First-principles data

Y3PdAg2 (P4/mmm), (110) surface, 7.5 Å film; PET-MAD-S 1.6 (machine-learned potential); surface energy per unit area 1.06 J/m²
MgZnGa (P-6m2), (11-20) surface, 10.8 Å film; HSEsol; calculated band-gap energy 0.00 eV
Ag1 Cu9 (Cmmm), neutral copper vacancy (site 3 of 5), 50-atom supercell, Cu-rich conditions; LDA (remark: doubtful: it includes the strain energy of another functional's geometry); formation energy E_f 1.26 eV
Al4 Mn1, film, in (110) orientation,, thickness ≈ 9 Å, indexed as {210} in the underlying cubic cell, In substituted for the outermost Al; PBEsol; average nearest-neighbor distance 2.641 Å; thickness t measured between outermost atomic centres 8.856 Å; distance from a substituted site to the nearest host atom in the film 2.855 Å
Ti3Pd5 (P4/mmm), Hf substituting for Pd (next to 9 Pd and 5 Ti), 1 in 20; PBEsol; ΔE_sub 1.57 eV
Ge7 Si5 Sn2 (I-4m2), arsenic substituting for germanium (site 1 of 4), substitution level 1/14; MACE-MPA-0 (machine-learned potential); ΔE_sub 0.16 eV
Hf3AlN (Cmcm); LDA; V/N 15.9 Å^3/atom
B2 La2 N3 Ni2 Y1 (I4/mmm); HISS; DOS within ~0.2 eV of E_F 0.345 states/eV per atom
Al1 Ga2 Zr6(10-10) surface (P-62m), 6.5 Å thick; r2SCAN; DOS within ~0.2 eV of E_F 1.751 states/eV per atom
Pt5Se7Te3 (P1), Sb substituting for Te (site 3 of 3), 1 in 6; rev-vdW-DF2 (remark: doubtful: it includes the strain energy of another functional's geometry); ΔE_sub 0.00 eV
As2 Ca3 P1 (P-62m), neutral antisite arsenic on the phosphorus sublattice, 36-atom supercell; PBEsol; DOS within ~0.4 eV of E_F 0.119 states/eV per atom
Cu2 Ge1 Te3 (Cm), carbon substituting for germanium, substitution level 1/5; PBEsol; DOS within ~0.4 eV of E_F 0.271 states/eV per atom
Rh3 Si1 (I4/mcm), indium substituting for silicon, substitution level 1/8; PBEsol; ΔE_sub 2.39 eV
SnSbTe3 (P21/m); rVV10; V/N 34.0 Å^3/atom
Mg6 S1 Se5 (C2/m); r2SCAN; Θ_D (elastic) 423.7 K
Cu2 Ge1 S2 Se1(010) surface (Imm2), 5.6 Å thick; PBEsol; valence band maximum below the vacuum level 4.94 eV